Simulation summary

am-InGaZnO$_4$, O atom (neighbours Ga at 1.86 Å (which has 4 O), Zn at 2.03 Å (5 O), Zn at 2.05 Å (4 O), In at 2.21 Å (5 O); 2.35 Å from the defect) at interstitial H (charge -1; as H on metal; nearest metals Zn at 1.7 Å, In at 1.8 Å, Zn at 2.8 Å, In at 2.8 Å and Ga at 2.9 Å) by HSE06 on r2SCAN geometries (remark: such values missed their lab check; a learned potential made the glass; usually not the lowest form at this charge; the sign means little, as η is near 1) -> ¹⁷O QCC (C_Q) 1.26 MHz, η$_Q$ 0.98
densified vitreous SiO$_2$, one Ar atom, guest in the most stable position of one cell, its centre 2.77 Å from the nearest atom of the empty glass, nearest guest–host pair Ar–O at 2.89 Å by rev-vdW-DF2 on r2SCAN+rVV10 geometries (remark: not checked against measurements; the glass is a bond-switching model) -> solution energy (relative to the free gas, negative if bound) 0.12 eV